Computed values

We ran PBEsol on C2HfN2Ti2Zr [No. 12] and found that its energy of formation is -1.4 eV/atom. We ran PBEsol on L12 Fe3Ga [No. 221] and found that its energy of formation is -0.1 eV/atom. When Ca2Ga3Ir4Zn [No. 115] is calculated with PBEsol, the energy of formation is -0.5 eV/atom. When YB12 [Fm-3m] is calculated with LDA (remark: doubtful: it includes the strain energy of another functional's geometry), the energy of formation is -0.3 eV/atom. We ran SevenNet-0 (machine-learned potential) on Cd2MgZn6 [No. 12] and found that its energy of formation is 0.0 eV/atom. We ran r2SCAN on Cr3Sn [No. 223] and found that its energy of formation is 0.5 eV/atom. We ran PET-OMAD-S (machine-learned potential) on CaGeNa2 [No. 225] and found that its energy of formation is -0.1 eV/atom. We ran r2SCAN+D3(BJ) on As2SSe2 [No. 166] and found that its energy of formation is -0.1 eV/atom. We ran SCAN on AlC2GeMo4 [No. 187] (remark: doubtful: it includes the strain energy of another functional's geometry) and found that its energy of formation is -0.1 eV/atom. When NO2TiY [No. 24] is calculated with HSE06, the energy of formation is -2.9 eV/atom. We ran PBEsol on As2NiTi6 [No. 189] and found that its energy of formation is -0.7 eV/atom. We ran LDA on Ni2ScSi3 [No. 139] (remark: doubtful: it includes the strain energy of another functional's geometry) and found that its energy of formation is -0.7 eV/atom. When KRb5Ag2Br4 [C2/m] is calculated with LDA (remark: doubtful: it includes the strain energy of another functional's geometry), the energy of formation is -1.2 eV/atom. When AsAt3P2Sr6 [No. 12] (33% unlike-species pairs, C2/m ordering) is calculated with r2SCAN, the energy of formation is -1.7 eV/atom. We ran r2SCAN+D3(BJ) on As2Ba2Hg [No. 36] (remark: doubtful: it includes the strain energy of another functional's geometry) and found that its energy of formation is -1.1 eV/atom. We ran r2SCAN on La2AuCdSi2 [P-6m2] and found that its energy of formation is -0.8 eV/atom.